Simulation summary

## AlCl2I* on Al-terminated Al3Ti(110)
detailed balance with unit sticking on RPBE//rev-vdW-DF2 results
remark: the same calculation in rev-vdW-DF2 missed its lab check on binding energies
log10 k<sub>des</sub> (s⁻¹) at 200 °C: 4.6
log10 k<sub>des</sub> (s⁻¹) at 300 °C: 6.8
log10 k<sub>des</sub> (s⁻¹) at 400 °C: 8.2

## the reaction RhCl(PF3)2* + Si* → Rh(PF3)2* + SiCl* on Rh(211)
RPBE//rev-vdW-DF2 results
remark: a bond is so stretched that an adsorbate may be little more than its pieces; the barrier may be far too high, as the path may not begin at the reactant's lowest pose; only an estimate, as no saddle converged; further bonds break past the saddle
energy barrier measured from the isolated adsorbed reactants: 1.15 eV

## alpha-GaN, C<sub>N</sub>
DD-RSH-CAM results
remark: this method missed its lab check on levels
E<sub>ZPL</sub> (electron capture, initial charge 0): 2.43 eV
d<sub>FC</sub> (electron capture, initial charge state 0): 0.63 eV
average phonon energy for electron capture in charge state 0: 63 meV
lower limit of the Huang-Rhys parameter for electron capture at q = 0: 10.1
classical barrier for electron capture by multiphonon emission at a center of charge 0: 1.28 eV
peak photon energy emitted if electron capture by the 0 charge state is radiative: 1.80 eV

## PH<sub>3</sub> on Al-terminated RuAl(100)
r2SCAN+rVV10//rev-vdW-DF2 results
remark: the same calculation in rev-vdW-DF2 missed its lab check on binding energies
Gibbs free energy change on adsorption (harmonic) at 200 °C and 10 Pa: 0.39 eV
Gibbs free energy change on adsorption (harmonic) at 300 °C and 10 Pa: 0.65 eV
Gibbs free energy change on adsorption (harmonic) at 400 °C and 10 Pa: 0.90 eV